First-principles data

When (N2H5)(H2PO4) (P212121) is calculated with hybrid DFT (HSE06), the calculated minimum direct energy gap is 7.48 eV and the calculated electronic band gap Eg with SOC included is 7.47 eV.

We ran hybrid DFT (HSE06) on RaSrI4 (R-3m, no. 166) and found that its calculated minimum direct energy gap is 4.31 eV, its calculated electronic band gap Eg with SOC included is 4.25 eV and its calculated minimum direct band gap with spin-orbit coupling is 4.25 eV.

When Y2Mg3UN6 (C2/m, no. 12) is calculated with hybrid DFT (HSE06), the calculated minimum direct energy gap is 2.65 eV, the calculated electronic band gap Eg with SOC included is 2.51 eV and the calculated minimum direct band gap with spin-orbit coupling is 2.51 eV.

When C2H6ClN5 (P2_12_12_1, no. 19) is calculated with hybrid DFT (HSE06), the calculated minimum direct energy gap is 5.14 eV and the calculated electronic band gap Eg with SOC included is 5.06 eV.

When LiVMoF6 (P-31c, no. 163) is calculated with hybrid DFT (HSE06), the calculated minimum direct energy gap is 3.73 eV.

We ran r2SCAN+U on Ni3OF5 (P1, no. 1) and found that its calculated minimum direct energy gap is 1.38 eV.

We ran GW (G0W0@r2SCAN) on KReO4 (I41/a) and found that its calculated minimum direct energy gap is 7.32 eV, its Z(VBM) is 0.77, its quasi-particle pole strength at the conduction band bottom is 0.82, its calculated electronic band gap Eg with SOC included is 7.28 eV and its calculated minimum direct band gap with spin-orbit coupling is 7.28 eV.

When tetragonal Lu2Ge2O7 is calculated with GW (G0W0@r2SCAN), the calculated minimum direct energy gap is 6.52 eV, the Z(VBM) is 0.78, the quasi-particle pole strength at the conduction band bottom is 0.84, the calculated electronic band gap Eg with SOC included is 6.39 eV and the calculated minimum direct band gap with spin-orbit coupling is 6.39 eV.